Simulation summary

orthorhombic AgAlO₂
functional: r²SCAN
net spin moment: 0.00 μB/atom